cubic ScOs2Sb (Fm-3m, no. 225) / r2SCAN / net magnetic moment: 0.0 μB per atom
SiO2 (P4122) / r2SCAN / net magnetic moment: 0.0 μB per atom
Ti3NbN4 (P-3m1) / r2SCAN / net magnetic moment: 0.0 μB per atom
VCu5AgBe3 (P4mm) / r2SCAN / net magnetic moment: 0.0 μB per atom
trigonal Ti2NbCdB4 (P3m1, no. 156) / r2SCAN / net magnetic moment: 0.0 μB per atom
tetragonal ordered BeGe0.5Si0.5N2 (P-4m2, no. 115) / HSE06 / net magnetic moment: 0.0 μB per atom
orthorhombic ZrTa3S8 (Pmma, no. 51) / vdW-DF-cx / net magnetic moment: 0.0 μB per atom
orthorhombic V2B3 (Cmcm, no. 63) / r2SCAN / net magnetic moment: 0.0 μB per atom
triclinic CaZn2Ti2Ta2O12 (P-1, no. 2) / HSE06 / net magnetic moment: 0.0 μB per atom
orthorhombic Tl4Pb2Bi (Immm, no. 71) / r2SCAN / net magnetic moment: 0.0 μB per atom
chalcopyrite CuAlTe2 / r2SCAN+rVV10 / net magnetic moment: 0.0 μB per atom
hexagonal Zr5Ir3B (P6_3/mcm, no. 193) / PBEsol / net magnetic moment: 0.0 μB per atom
Rh4Pd4Ge (I4/mmm) / r2SCAN (remark: the magnetic order is undecided) / net magnetic moment: 0.2 μB per atom
scheelite-type CaMoO4 (I41/a) / HSE06 / net magnetic moment: 0.0 μB per atom
tetragonal Y4AsSe3 (P4/mmm, no. 123) / r2SCAN / net magnetic moment: 0.0 μB per atom
Hg2Ni3TeO8 (R-3m) / r2SCAN+U / net magnetic moment: 0.0 μB per atom